Simulation summary

Compound; Symmetry; Case; Functional; Result
Nb₄TiC₅; #166; -; r2SCAN; "density 7.212 g/cm³; mean distance to the nearest neighbour 2.222 Å; lattice constant a 3.151 Å; lattice constant c 38.52 Å; mean distance from the Nb site to its 6 nearest neighbours 2.234 Å"
SrPbGe2O6; Fm-3m; -; WC; bulk modulus 185 GPa
SrCuCrS3; P21/m; spins parallel; PBEsol; magnetic moment 0.50 μB per atom
In₃GaAl₂As₆; #8; under biaxial strain of +2.4% in the (001) plane, other dimensions fixed; HSE06; "mean distance to the nearest neighbour 2.537 Å; shortest distance from Ga to its first shell of neighbours 2.495 Å; longest distance from Ga to its first shell of neighbours 2.543 Å"